Computed values

SnZnS2 [P63mc]
functional: GW (G0W0 from HSE06)
calculated smallest direct gap: 2.537 eV

monoclinic CdZnSeTe [Cc]
functional: HSE06
calculated smallest direct gap: 1.688 eV

rhombohedral ordered Ba0.8Ca0.2Se [R-3m], +2.25% shear strain between [0001] and [1-100]
functional: HSE06
calculated smallest direct gap: 3.013 eV

tetragonal Mg2HgZn2Te5 [I-4m2], at 1.5 GPa
functional: HISS+SOC
calculated smallest direct gap: 2.000 eV

rhombohedral ZnAl4P4S [R3m], on the lattice of ZnGa4P4S
functional: HSE06
calculated smallest direct gap: 3.191 eV

monoclinic NiP2 [C2/c], +3% biaxial strain in the (010) plane, other dimensions held
functional: M06-SX
remark: doubtful: the k-points may have missed a band edge, or a crossing of bands
calculated smallest direct gap: 2.072 eV
lab value: unstrained NiP2 (C2/c): optical gap 0.73 eV (298 K)

tetragonal Fr2GeCl4 [I4/mmm]
functional: HSE06
calculated smallest direct gap: 2.404 eV

rhombohedral MgO [R3m], on the lattice of ZnO
functional: HSEsol
calculated smallest direct gap: 5.330 eV
lab value: unstrained MgO (Fm-3m): band gap 7.7 eV (direct, optical)

orthorhombic GaAl2P3 [C222]
functional: HSE06
calculated smallest direct gap: 2.308 eV

hexagonal RbCsSc2Te4 [P-6m2]
functional: rSCAN
calculated smallest direct gap: 1.688 eV

trigonal MgAs2O6 [P-31m]
functional: HSE12s
calculated smallest direct gap: 5.760 eV

cubic MgHfF6 [Fm-3m]
functional: HSE06
calculated smallest direct gap: 9.731 eV

cubic Ag3SeO4F [P-43m]
functional: HISS
calculated smallest direct gap: 4.087 eV
hole mass (harmonic mean over directions): 1.482 m_e
shear modulus (Hill average): 6.27 GPa
Young's modulus (Hill average): 18.20 GPa
elastic constant C11: 66.40 GPa
elastic constant C12: 59.05 GPa

Mg2BrI3 [Pm], +3% uniaxial strain along [010]
functional: DD-r2SCANH
calculated smallest direct gap: 5.705 eV

orthorhombic Y2SSe2 [Immm], on the lattice of Sc2SSe2
functional: r2SCAN
calculated smallest direct gap: 1.282 eV

rhombohedral AlB4N5 [R3m]
functional: r2SCAN+rVV10
calculated smallest direct gap: 4.632 eV

monoclinic Ba6S5Te [C2/m], +2.25% shear strain between [001] and [010]
functional: HSE06
calculated smallest direct gap: 2.936 eV

orthorhombic MgCd2Te3 [Cmc2_1]
functional: DSH
calculated smallest direct gap: 2.581 eV

tetragonal FrNa2AsS4 [I-42m]
functional: M06-SX
calculated smallest direct gap: 3.585 eV

trigonal LiTlZrF6 [P312], on the lattice of LiTlTiF6
functional: PBEsol
calculated smallest direct gap: 5.346 eV

trigonal LiTlHfF6 [P312]
functional: LDA
calculated smallest direct gap: 5.552 eV

SnHfO3 [P21/m], on the lattice of PbHfO3
functional: HSE06
calculated smallest direct gap: 3.145 eV

wurtzite CdS [P63mc], -1% uniaxial strain along [1-100]
functional: mBJ
calculated smallest direct gap: 2.663 eV
lab value: unstrained CdS (wurtzite, P63mc): band gap 2.42 eV (at Γ)

hexagonal CaAgAs [P6_3mc]
functional: r2SCAN
calculated smallest direct gap: 0.232 eV

rhombohedral InAl6P6As [R3m], on the lattice of GaAl6P6As
functional: HSE06
calculated smallest direct gap: 2.914 eV

MgBi2O6 [P42/mnm], +1% biaxial strain in the (001) plane, other dimensions held
functional: HSE06
calculated smallest direct gap: 1.108 eV
energy relative to the unstrained cell: 2.286 meV/atom
mean in-plane stress, positive in tension: 2.853 GPa
lab value: unstrained MgBi2O6 (P42/mnm): optical gap 1.61 eV (diffuse reflectance)

fluorite-type BaBr2
functional: r2SCAN
calculated smallest direct gap: 5.244 eV

CuAu-ordered Ga0.5Al0.5N
functional: HSE06
calculated smallest direct gap: 4.177 eV

tetragonal Cu2InGaSe4 [I-4]
functional: evGW0@r2SCAN
calculated smallest direct gap: 2.451 eV

BeZnGe2As4 [I-42m]
functional: HSE06
calculated smallest direct gap: 0.712 eV
hole mass (harmonic mean over directions): 0.142 m_e

monoclinic In2PbI4 [C2/m]
functional: HSE06
calculated smallest direct gap: 2.391 eV

Rb3KI4 [Cmmm], -3% biaxial strain in the (001) plane, other dimensions held
functional: rVV10
calculated smallest direct gap: 3.527 eV